CH<sub>6</sub>F<sub>6</sub>N<sub>3</sub>As (R-3m), at 6 gigapascals by rVV10 (remark: doubtful: two programs disagree under rVV10) => calculated band-gap energy 2.01 eV
LiGaGeO<sub>4</sub> (I-4) by PBEsol => calculated band-gap energy 3.31 eV
NaSrTiNbO6 (F-43m) by HSE06 => calculated band-gap energy 3.16 eV
Au5Zn3 (P4/mmm), +1% biaxial strain in the (001) plane by LDA => calculated band-gap energy 0.00 eV
TiRh (Pmma) by N12 => calculated band-gap energy 0.00 eV; vs measured: TiRh (phase not stated): band gap = 0 eV (a metal, no gap)
C2H4N2S2 (P21/c) by HSE06+D3 => calculated band-gap energy 3.19 eV
Ga<sub>2</sub>Si<sub>2</sub>O<sub>7</sub> (C2/m) by PBEsol => calculated band-gap energy 3.67 eV
Ti<sub>4</sub>C<sub>3</sub>Sb (R-3m) by r2SCAN => calculated band-gap energy 0.00 eV
2H-WSe2 (P63/mmc), +2.25% shear strain between [11-20] and [1-100] by RS-DDH => calculated band-gap energy 1.39 eV; vs measured: unstrained WSe2 (2H, P63/mmc): band gap = 1.2 eV (bulk, indirect)
Sr3MnFeO7 (Cmmm) by HSE06 => calculated band-gap energy 0.00 eV
Ba<sub>4</sub>BiI<sub>5</sub> (Immm), +1.12% shear, axes [010] and [001] by HSE06 => calculated band-gap energy 1.88 eV
YNbN<sub>2</sub> (P3m1), P3m1 configuration, 12% heteroatomic pairs by PBEsol => calculated band-gap energy 0.00 eV